The reaction OMe* + SiMe3(NMe2) → NMe2* + SiMe3(OMe) (SiMe3(NMe2) = (dimethylamino)trimethylsilane) on OCH3-functionalized α-cristobalite SiO2(101) (4.9 groups nm⁻²) (1.63 nm² of surface per supercell) was studied in HSE06-D3(BJ)//r2SCAN+rVV10 (remark: r2SCAN+rVV10 missed its lab check on barriers; a lower, reacted state exists), where its activation barrier (from the adsorbed state) equals 1.91 eV.